First-principles data

At the GGA-PBE level, marcasite-type RuTe2 shows a ρ of 8.41 g/cm3, an energy relative to competing phases of -312 meV/atom and a cohesive energy of 4.18 eV/atom. Experimentally, RuTe2 (pyrite, Pa-3) has a density of 9.066 g/cm³.
According to r²SCAN, orthorhombic NiSiP4 (P2_12_12, #18) (spin polarization neglected) has a ρ of 3.91 g/cm3, a cohesive energy of 4.09 eV/atom and a density of states at the Fermi level of 0.084 per eV per atom.
According to r²SCAN, triclinic Cs2Li2TiO4 (P-1, #2) has a ρ of 4.24 g/cm3, an energy relative to competing phases of -14 meV/atom and a cohesive energy of 4.71 eV/atom.
At the r²SCAN level, monoclinic Ba2Cd(BO3)2 (C2/m, #12) shows a ρ of 5.58 g/cm3, an energy relative to competing phases of -33 meV/atom and a cohesive energy of 5.84 eV/atom.
At the r²SCAN level, tetragonal RbCu2O3 (I4_1/amd, #141) shows a ρ of 5.00 g/cm3, a cohesive energy of 3.80 eV/atom and a density of states at the Fermi level of 0.207 per eV per atom.
At the r²SCAN level, Hf2ZrO6 (P-62m) shows a ρ of 10.19 g/cm3, an energy relative to competing phases of 147 meV/atom and a cohesive energy of 7.57 eV/atom.
According to r²SCAN, tetragonal Mn2Pt2Al (I4/mmm, #139) has a ρ of 12.00 g/cm3, an energy relative to competing phases of 59 meV/atom, a cohesive energy of 5.02 eV/atom and a density of states at the Fermi level of 0.32 per eV per atom.
At the r²SCAN+rVV10 level, orthorhombic Pb5O4S (Pmmn, #59) shows a ρ of 8.76 g/cm3, an energy relative to competing phases of 23 meV/atom and a cohesive energy of 4.13 eV/atom.
According to r²SCAN+U, double perovskite Sr2NiTeO6 (C2/m, #12) has a ρ of 6.12 g/cm3 and an energy relative to competing phases of -42 meV/atom. In the lab, it shows a density of 6.15 g/cm³ (monoclinic distorted perovskite, X-ray density, X-ray diffraction).
According to r²SCAN, monoclinic Li2MnAlN4 (Pc, #7) has a ρ of 2.93 g/cm3, an energy relative to competing phases of 261 meV/atom and a cohesive energy of 4.19 eV/atom.
According to r²SCAN, tetragonal KAlO2 (P4_12_12, #92) has a ρ of 2.79 g/cm3, an energy relative to competing phases of 8 meV/atom and a cohesive energy of 5.33 eV/atom.
At the r²SCAN+U level, rhombohedral CrAsO3 (R-3, #148) shows a ρ of 4.24 g/cm3 and an energy relative to competing phases of -9 meV/atom.
At the r²SCAN level, LiTcPt2 (P-6m2) shows a ρ of 14.35 g/cm3, a cohesive energy of 5.05 eV/atom and a density of states at the Fermi level of 0.91 per eV per atom.
According to r²SCAN+U, LiMnWCl6 (R3) has a ρ of 3.59 g/cm3.
According to r²SCAN+rVV10, RbPdTe (P4/nmm) has a ρ of 5.98 g/cm3, an energy relative to competing phases of 166 meV/atom, a cohesive energy of 3.21 eV/atom and a density of states at the Fermi level of 0.69 per eV per atom.
According to r²SCAN, tetragonal Rb7CuF9 (P4/mmm, #123) has a ρ of 4.03 g/cm3, an energy relative to competing phases of 15 meV/atom, a cohesive energy of 3.72 eV/atom and a density of states at the Fermi level of 0.06 per eV per atom.
According to r²SCAN+rVV10, orthorhombic Rb2AgPS4 (Fddd, #70) has a ρ of 3.23 g/cm3 and a cohesive energy of 3.46 eV/atom.
According to r²SCAN, triclinic Si2O3(OH)2·3H2O (P1, #1) has a ρ of 1.57 g/cm3, an energy relative to competing phases of 29 meV/atom and a cohesive energy of 4.49 eV/atom.
According to r²SCAN+rVV10, tetragonal NaYbTeBr (P4/mmm, #123) has a ρ of 5.80 g/cm3, an energy relative to competing phases of 76 meV/atom and a cohesive energy of 3.58 eV/atom.
According to GGA-PBE, hexagonal LiWN2 (P6_3/mmc, #194) has a ρ of 9.11 g/cm3, an energy relative to competing phases of 53 meV/atom, a cohesive energy of 5.68 eV/atom and a density of states at the Fermi level of 0.64 per eV per atom.
At the r²SCAN+rVV10 level, triclinic NbXeIBr4 (P-1, #2) (spin polarization neglected) shows a ρ of 4.38 g/cm3 and a cohesive energy of 2.81 eV/atom.
According to GGA-PBE, tetragonal Ag2O (I4_1/amd, #141) has a ρ of 8.19 g/cm3, an energy relative to competing phases of 73 meV/atom, a cohesive energy of 2.74 eV/atom and a density of states at the Fermi level of 0.40 per eV per atom. Experiment gives Ag2O (Pn-3m) a cohesive energy of 2.92 eV per atom (heats of formation). Experiment gives Ag2O (cubic, Pn-3m) a density of 7.22 g/cm³ (298 K).
According to r²SCAN, rhombohedral KRhTe2 (R3m, #160) has a ρ of 5.83 g/cm3.
At the r²SCAN level, hexagonal CuCrSe2 (P6_3mc, #186) shows a ρ of 5.94 g/cm3 and a cohesive energy of 3.69 eV/atom.